Calculated properties

| compound | symmetry | system | functional | result | experiment |
|---|---|---|---|---|---|
| MnPtO4 | I41md, No. 109 | - | r2SCAN+U | calculated density 8.63 g/cc; signed distance to the hull of all other phases (positive above) 20 meV per atom | - |
| europium(III) hydride | Fm-3m, No. 225 | - | r2SCAN meta-GGA | calculated density 6.73 g/cc; signed distance to the hull of all other phases (positive above) 104 meV per atom; cohesive energy 2.71 eV per atom; density of states at the Fermi level 0.62 per eV per atom | - |
| LiBi2OsO6 | R3 | - | r2SCAN meta-GGA | calculated density 9.27 g/cc; signed distance to the hull of all other phases (positive above) 27 meV per atom; cohesive energy 4.51 eV per atom | - |
| chromium thiochloride | F-43m, No. 216 | - | r2SCAN+rVV10 | calculated density 3.31 g/cc; cohesive energy 3.99 eV per atom | - |
| RbCuCl4 | C2/c, No. 15 | - | r2SCAN+rVV10 | calculated density 3.15 g/cc; signed distance to the hull of all other phases (positive above) 28 meV per atom; cohesive energy 2.92 eV per atom | - |
| Ag2HgSnS4 | I-4, No. 82 | - | r2SCAN+rVV10 | calculated density 5.65 g/cc; cohesive energy 3.15 eV per atom | Ag2HgSnS4 (orthorhombic): density 5.774 g/cm³ (calculated from lattice parameters, X-ray) |
| UMgRu2 | Fm-3m, No. 225 | - | DFT (PBE) | calculated density 11.16 g/cc; cohesive energy 5.50 eV per atom; density of states at the Fermi level 1.91 per eV per atom | - |
| KInPo2 | I4/mcm, No. 140 | - | DFT (PBE) | calculated density 6.16 g/cc; cohesive energy 2.54 eV per atom | - |
| CrVO3 | R32, No. 155 | - | r2SCAN+U | calculated density 5.04 g/cc; signed distance to the hull of all other phases (positive above) 12 meV per atom | - |
| barium chlorate | Fdd2, No. 43 | - | r2SCAN meta-GGA | calculated density 3.31 g/cc; signed distance to the hull of all other phases (positive above) 131 meV per atom; cohesive energy 3.28 eV per atom | - |
| V9O10 | P-1, No. 2 | - | r2SCAN+U | calculated density 5.24 g/cc | - |
| TmTl | Pm-3m, No. 221 | - | DFT (PBE) | calculated density 11.65 g/cc; signed distance to the hull of all other phases (positive above) -1 meV per atom; density of states at the Fermi level 0.83 per eV per atom | - |
| RbGdS2 | R-3m | - | r2SCAN meta-GGA | calculated density 4.54 g/cc; signed distance to the hull of all other phases (positive above) -193 meV per atom; cohesive energy 4.79 eV per atom | - |
| In2WO4 | P-3m1, No. 164 | - | r2SCAN meta-GGA | calculated density 5.87 g/cc; signed distance to the hull of all other phases (positive above) 137 meV per atom; cohesive energy 5.10 eV per atom | - |
| uranyl dihydroxide | Aea2, No. 41 | - | r2SCAN+rVV10 | calculated density 6.00 g/cc; signed distance to the hull of all other phases (positive above) 62 meV per atom; cohesive energy 5.41 eV per atom | UO2(OH)2 (ε, monoclinic): density 5.56 g/cm³ (X-ray density, X-ray powder diffraction) |
| Na2CoF4 | Pbam, No. 55 | - | r2SCAN+U | calculated density 3.57 g/cc; signed distance to the hull of all other phases (positive above) -5 meV per atom | - |
| Al3BO6 | Pmn21 | - | r2SCAN+U | calculated density 3.73 g/cc | - |
| Li4V3O8 | P1, No. 1 | - | r2SCAN+U | calculated density 3.77 g/cc; signed distance to the hull of all other phases (positive above) 73 meV per atom | - |
| NiAuPbSn | P3m1 | - | r2SCAN meta-GGA | calculated density 11.71 g/cc; signed distance to the hull of all other phases (positive above) 82 meV per atom; cohesive energy 3.61 eV per atom; density of states at the Fermi level 0.55 per eV per atom | - |
| MnVMoO6 | P1, No. 1 | - | r2SCAN meta-GGA | calculated density 4.74 g/cc; cohesive energy 5.59 eV per atom | - |
| K4LiMg3H12 | Im-3m, No. 229 | - | r2SCAN meta-GGA | calculated density 1.60 g/cc; cohesive energy 2.15 eV per atom; density of states at the Fermi level 0.23 per eV per atom | - |
| thallium tetrathiophosphate | I-43m, No. 217 | - | r2SCAN+rVV10 | calculated density 5.98 g/cc; signed distance to the hull of all other phases (positive above) 54 meV per atom; cohesive energy 3.32 eV per atom | Tl3PS4 (K3PS4 type, Pnma): density 6.04 g/cm³ (X-ray density, X-ray diffraction) |
| sodium bismuth disulfide | R-3m, No. 166 | - | r2SCAN meta-GGA | calculated density 5.14 g/cc; signed distance to the hull of all other phases (positive above) -95 meV per atom; cohesive energy 3.20 eV per atom | - |
| CsBaCuF5 | C2/c | - | r2SCAN meta-GGA | calculated density 4.07 g/cc; signed distance to the hull of all other phases (positive above) 134 meV per atom; cohesive energy 4.29 eV per atom | - |
| ScMoO3(PO4) | R3, No. 146 | - | r2SCAN+U | calculated density 2.68 g/cc; signed distance to the hull of all other phases (positive above) 50 meV per atom | - |
| NaBa2InO2(O2)2 | C2 | - | r2SCAN meta-GGA | calculated density 5.56 g/cc; signed distance to the hull of all other phases (positive above) 132 meV per atom; cohesive energy 4.33 eV per atom | - |
| FeS | I-4m2 | - | r2SCAN+rVV10 | calculated density 3.94 g/cc; signed distance to the hull of all other phases (positive above) 51 meV per atom; cohesive energy 4.48 eV per atom | FeS (phase not stated): density 4.82 g/cm³, cohesive energy 792 kJ/mol, or 4.1 eV per atom (heats of formation) |
| ScAl3C3 | P63/mmc, No. 194 | - | r2SCAN meta-GGA | calculated density 3.32 g/cc; signed distance to the hull of all other phases (positive above) -83 meV per atom; cohesive energy 5.87 eV per atom | - |
| ThPbBi | P4/nmm, No. 129 | - | r2SCAN+rVV10 | calculated density 11.47 g/cc; signed distance to the hull of all other phases (positive above) 39 meV per atom; cohesive energy 4.55 eV per atom; density of states at the Fermi level 0.62 per eV per atom | - |
| SrCa2Br6 | P-31m, No. 162 | - | DFT (PBE) | calculated density 2.99 g/cc; signed distance to the hull of all other phases (positive above) 8 meV per atom; cohesive energy 3.61 eV per atom | - |
| RbBiO3 | R-3 | no spin | r2SCAN meta-GGA | calculated density 6.19 g/cc; cohesive energy 3.57 eV per atom | - |
| Li4Cr3O8 | F222, No. 22 | - | r2SCAN meta-GGA | calculated density 3.91 g/cc; signed distance to the hull of all other phases (positive above) 109 meV per atom; cohesive energy 4.82 eV per atom; density of states at the Fermi level 0.45 per eV per atom | - |